Simulation summary

- MnGaPo2 (P21/m): r2SCAN cell volume per atom 34.0 Å³ per atom
- BaInAlSi (Cm): r2SCAN density ρ 4.73 g/cm3, ΔE vs. competing phases 41 meV atom⁻¹, cohesive energy 3.61 eV atom⁻¹, electronic density of states at the Fermi level N(EF) 0.04 per eV per atom
- PtV2Te3 (P3m1): r²SCAN+rVV10 density ρ 8.35 g/cm3, ΔE vs. competing phases 52 meV atom⁻¹, cohesive energy 4.43 eV atom⁻¹, electronic density of states at the Fermi level N(EF) 0.26 per eV per atom
- 1T-TiTe2 (P-3m1): r²SCAN+rVV10 magnetic moment per atom 0.00 Bohr magnetons per atom
- gallium(I) selenide (Ga2Se) (Pc): r²SCAN+rVV10 magnetic moment per atom 0.00 Bohr magnetons per atom
- Fe4CoB3(131) surface (Cmcm): r2SCAN work function Φ 5.02 eV
- Mg2C (Fm-3m): r2SCAN magnetic moment per atom 0.00 Bohr magnetons per atom
- RaRhCuH6 (C2/m): r²SCAN+rVV10 magnetic moment per atom 0.00 Bohr magnetons per atom
- chromium diboride (CrB2) (I41/amd): r2SCAN magnetic moment per atom 0.66 Bohr magnetons per atom
- Na4Cu2NiF10 (P-1): r2SCAN cell volume per atom 11.9 Å³ per atom
- ScInHfS5 (P-1): r²SCAN+rVV10 density ρ 4.64 g/cm3, ΔE vs. competing phases 22 meV atom⁻¹, cohesive energy 5.20 eV atom⁻¹
- AuRuF7 (Pnma): r²SCAN+rVV10 cell volume per atom 14.9 Å³ per atom